{"formula": "the aqueous cleavage of the Mo-O bond of MoO2(OH)-OMoO2OH (a cluster model of MoO3) by HF2⁻", "case": "4 further explicit waters, etchant at 1 mol/L, a path on which the metal first binds the new group", "xc": "r2SCAN-D4/SMD//B3LYP-D4", "remark": "this method missed its lab check; the change with temperature is unreliable; the metal has fewer neighbors than in many solids, so may react far more easily than its film; the metal may hold too few waters; ωB97M-V's barriers on metals are below measured ones; forms with a further bridge, which can be much lower, were left out", "log10 of the Eyring rate per bond in s⁻¹ (80 °C, 1 mol/L of etchant)": 8.7}
{"formula": "reaction Ir(C2H4)2(Cp)* → Ir(C2H4)(Cp)* + C2H4* on Ir(111) precovered with 7.4 O per nm²", "case": "A = 1.61 nm²", "xc": "rev-vdW-DF2", "remark": "this method missed its lab check on clean surfaces' barriers; the barrier may be far too high, as the path may not begin at the reactant's lowest pose; any barrier to entering the layer is left out; DFT didn't follow the whole path", "energy of the transition state relative to the gas-phase reactant [eV]": -0.15}